DFT results

Compound	Functional	Length of the C–C bond in the adsorbed state [Å]	d_N–Si of the adsorbed species [Å]	r_max(Si–H), adsorbate-internal bonds [Å]
SiH₂N(C(CH₃)(NCH₃))(CH₃) adsorbed on Co/Si-terminated CoSi₂(110)	rev-vdW-DF2	1.53	1.71	1.70